First-principles data

When an In atom (neighbours O at 2.12, 2.13, 2.16, 2.21, 2.33 and 2.52 Å; nearest metal Zn at 3.05 Å) in amorphous InGaZnO4 (defect-free, quenched sample 6) is calculated with LAK ΔSCF on r²SCAN geometries (remark: not checked against measurements; a learned potential made the glass), the XPS chemical shift ΔE_b of the In 3d level relative to its mean in the defect-free film is 0.35 eV.